Simulation summary

HfO₄W in I4₁md, No. 109 by SOGGA -> density of states within about 0.4 eV of the Fermi level 0.379 states/eV per atom
SSe₃Ta₄Zr₄ in I4mm, No. 107, with the lattice vectors of Ti₄Ta₄Se₃S by HSEsol -> density of states within about 0.4 eV of the Fermi level 0.376 states/eV per atom